Calculated properties

MnCrFe8B4Si2 (space group I4/m)
functional: LDA
remark: doubtful: it includes the strain energy of another functional's geometry
energy of mixing from MnFe4B2Si and CrFe4B2Si in the I4/mcm structure: 2.266 meV/atom